With HSE06, we obtain for a V_O complex with 2 N replacing 2 neighboring O, near the a-Al₂O₃/a-SiO₂ interface (d_int = 1.2 Å (in a-Al₂O₃, from interface #1)) (remark: one site in one model; one charge is only metastable; includes a wider rearrangement of the stack; an unsure charge correction; this method missed its lab check) a Fermi level above the amorphous Al₂O₃ VBM at which charge states -2 and -3 have equal formation energy of 7.21 eV.
With HSE06, we obtain for a vacant In site near the interface of Al₂O₃ with In-terminated InP(001) (d = 1.2 Å from interface 1 on the InP side, upper InP (001) face with cation termination contacting Al₂O₃, 2×O + 2×P coordination) (remark: one site in one model; one charge is only metastable; this method missed its lab check) a Fermi level above the amorphous Al₂O₃ VBM at which charge states -1 and -3 have equal formation energy of 3.40 eV, a (-1/-3) charge transition level below the CBM of amorphous Al₂O₃ of 2.04 eV, a (-2/-3) charge transition level above the VBM of InP of 1.62 eV, a thermodynamic transition level (-2/-3), energy below the conduction band edge of InP of -0.30 eV, a Fermi level above the amorphous Al₂O₃ VBM at which charge states -2 and -3 have equal formation energy of 3.35 eV and a (-2/-3) charge transition level below the CBM of amorphous Al₂O₃ of 2.09 eV.